Simulation summary

Sc4MoIr3 (I4/mmm) by DFT-PBEsol (remark: doubtful) => net magnetization 0.09 μB/atom
FePd2Ni6 (C2/m) by AM05 => net magnetization 0.81 μB/atom
Co3NiCu2 (P4mm), +0.5% biaxial strain in the (001) plane by DFT-PBEsol => net magnetization 0.89 μB/atom
Sr2MnNbO6 (Fm-3m) by r2SCAN+SOC => net magnetization 0.40 μB/atom
IrCo3 (Imm2), +1.6% biaxial strain in the (001) plane, other dimensions held by DFT (r2SCAN) => net magnetization 1.48 μB/atom
Na2Co2O3F2 (C2) by PBE+U => net magnetization 0.00 μB/atom
LiFeBr2I2 (C2) by r2SCAN+rVV10 => net magnetization 0.00 μB/atom
ZrV2SnSe8 (P-3m1), spins ferromagnetic by DFT (LDA) => net magnetization 0.19 μB/atom
CuCo5 (Cmmm), +0.75% biaxial strain in the (100) plane by DFT-PBEsol => net magnetization 1.34 μB/atom
TaCo (P4/nmm) by r2SCAN+rVV10 => net magnetization 0.62 μB/atom
TiWCo5CuAl4 (Pmmm) by optPBE-vdW => net magnetization 0.13 μB/atom
HTT La2NiO4, +4.5% uniaxial strain along [001], other dimensions held by hybrid DFT (HSE06) (remark: not the ground state) => net magnetization 0.29 μB/atom
LuVO3 (Pnma), at 5 GPa by OFR2 => net magnetization 0.40 μB/atom
nickel oxide (I4/m), on the lattice of ZnO by BLYP => net magnetization 1.00 μB/atom
ZrVF6 (I4/mmm) by DFT (r2SCAN) => net magnetization 0.00 μB/atom
U2Cu4As5 (I4/mmm) by PBEsol+D3(BJ) => net magnetization 0.29 μB/atom